First-principles data

WNi4 in I4/m by LAK (remark: not checked against measurements) -> product ρλ of resistivity and mean free path (constant mean free path, along a) 15.7 ×10⁻¹⁶ Ω m², product ρλ of resistivity and mean free path (constant mean free path, along c) 8.72 ×10⁻¹⁶ Ω m², product ρλ of resistivity and mean free path (constant mean free path, averaged over directions) 12.4 ×10⁻¹⁶ Ω m²